First-principles data

With r²SCAN, we obtain for Au replacing Ni in rhombohedral NiCoSi4 (space group R-3m) (1 in 4) a density of states within about 0.4 eV of the Fermi level of 0.161 states/eV per atom.
With DFT-LDA, we obtain for a neutral native Mo interstitial in trigonal MoTiN (space group P31m) (27-atom cell) a density of states within about 0.4 eV of the Fermi level of 0.552 states/eV per atom.
With optB88-vdW, we obtain for P substituting for N in rock-salt TiN (space group Fm-3m) (1 in 16) a density of states within about 0.4 eV of the Fermi level of 0.436 states/eV per atom.
Calculations on a neutral Pd-on-Hf antisite defect in tetragonal PdHf2 (space group I4/mmm) (27-atom cell) with GGA-PBEsol yield a density of states within about 0.4 eV of the Fermi level of 0.781 states/eV per atom.
With r²SCAN+rVV10, we obtain for orthorhombic Al9Nb2TaTi4 (space group Pmmm) a density of states within about 0.4 eV of the Fermi level of 0.547 states/eV per atom.
With r²SCAN+D3(BJ), we obtain for Cd replacing Y in tetragonal Sc4YN5 (space group I4/mmm) (1 in 5) a density of states within about 0.4 eV of the Fermi level of 0.110 states/eV per atom.
With DFT-LDA, we obtain for Cl replacing Te in 1T-zirconium ditelluride (space group P-3m1) (1 in 18) a density of states within about 0.4 eV of the Fermi level of 0.352 states/eV per atom.
With DFT-LDA, we obtain for P replacing Te in tetragonal indium monotelluride (space group I4/mmm) (under +1% of biaxial strain in the (001) plane, 25% P) a density of states within about 0.4 eV of the Fermi level of 0.354 states/eV per atom.
Calculations on a neutral Pb-on-Cd antisite defect in rhombohedral CdPbTe2 (space group R-3m) (28-atom cell) with GGA-PBEsol yield a density of states within about 0.4 eV of the Fermi level of 0.141 states/eV per atom.
With GGA-PBEsol, we obtain for a neutral C vacancy (site 5 of 6) in SnSi7C6Ge2 (space group Pm) (32-atom cell) a density of states within about 0.4 eV of the Fermi level of 0.118 states/eV per atom.
Calculations on monoclinic Sn4Ag4La3 (space group C2/m) with GGA-PBEsol yield a density of states within about 0.4 eV of the Fermi level of 0.302 states/eV per atom.
Calculations on a neutral Ge vacancy (next to 3 Ge and 1 Si) in Ge3Si2C (space group P3m1) (24-atom cell) with DFT-LDA (remark: doubtful) yield a density of states within about 0.4 eV of the Fermi level of 0.244 states/eV per atom.
Calculations on tetragonal BiCuOTe (space group P4/nmm) with GGA-PBEsol yield a density of states within about 0.4 eV of the Fermi level of 0.125 states/eV per atom.
With GGA-PBEsol, we obtain for CoP3 (space group Im-3) (remark: doubtful) a density of states within about 0.4 eV of the Fermi level of 0.050 states/eV per atom.
With GGA-PBE, we obtain for VCoSi (space group Pnma) a density of states within about 0.4 eV of the Fermi level of 0.745 states/eV per atom.
With WC, we obtain for Ni substituting for Mn in MnCo2 (space group P-3m1) (1 in 9) a density of states within about 0.4 eV of the Fermi level of 1.538 states/eV per atom.
Calculations on Ta replacing Ti in hexagonal TiCuNa2S4 (space group P-6m2) (1 in 4) with AM05 (remark: doubtful) yield a density of states within about 0.4 eV of the Fermi level of 0.516 states/eV per atom.
With LAK, we obtain for hexagonal PbTaS2 (space group P6_3/mmc) (remark: doubtful) a density of states within about 0.4 eV of the Fermi level of 0.308 states/eV per atom.
Calculations on triclinic TiHfN2 (space group P1) with DFT-LDA yield a density of states within about 0.4 eV of the Fermi level of 0.372 states/eV per atom.
With LAK, we obtain for monoclinic Mo2Nb2Se5S (space group Pm) a density of states within about 0.4 eV of the Fermi level of 0.355 states/eV per atom.
Calculations on Fe replacing Ni (site 1 of 3) in tetragonal Al7Ni6Ru (space group P4/mmm) (16.7% Fe) with MS2 yield a density of states within about 0.4 eV of the Fermi level of 0.432 states/eV per atom.
Calculations on triclinic VTiNbTaSe8 (space group P-1) with vdW-DF-C09 yield a density of states within about 0.4 eV of the Fermi level of 0.570 states/eV per atom, a spin polarisation near the Fermi level of 29.39 % and a largest spin moment on one atom of 1.585 μB.
Calculations on B replacing C (site 2 of 2) in trigonal Pb3C2Ge (space group P3m1) (12.5% B) with GGA-PBE yield a density of states within about 0.4 eV of the Fermi level of 0.222 states/eV per atom.
Calculations on Sn3Si2 (space group R-3m) with GGA-PBE yield a density of states within about 0.4 eV of the Fermi level of 0.068 states/eV per atom.
With GGA-PBEsol, we obtain for orthorhombic TiTa2Ge2Si4 (space group C222) a density of states within about 0.4 eV of the Fermi level of 0.286 states/eV per atom.
With GGA-PBEsol, we obtain for Cd replacing Ga (next to 1 P and 3 Sb) in rhombohedral Ga2PSb (space group R3m) (7.14% Cd) a density of states within about 0.4 eV of the Fermi level of 0.133 states/eV per atom.
Calculations on hexagonal Nb3Ta2N5 (space group P-6m2) with r²SCAN yield a density of states within about 0.4 eV of the Fermi level of 0.076 states/eV per atom.
Calculations on rock-salt cadmium selenide with GGA-PBEsol (remark: doubtful) yield a density of states within about 0.4 eV of the Fermi level of 0.194 states/eV per atom.
Calculations on trigonal Cu2CaSrSb2 (space group P-3m1) with GGA-PBE (remark: doubtful) yield a density of states within about 0.4 eV of the Fermi level of 0.111 states/eV per atom.
With BLYP, we obtain for tetragonal Al2CuPt (space group P4mm) a density of states within about 0.4 eV of the Fermi level of 0.312 states/eV per atom.
With GGA-PBE, we obtain for a neutral Al vacancy in AlNb2C MAX phase (under -0.75% of biaxial strain in the (0001) plane (on the ordered crystal's own axes), 32-atom cell) a density of states within about 0.4 eV of the Fermi level of 0.470 states/eV per atom.
With SCAN, we obtain for I replacing S in monoclinic Pd2Se3S (space group P2_1) (1 in 4) a density of states within about 0.4 eV of the Fermi level of 0.301 states/eV per atom.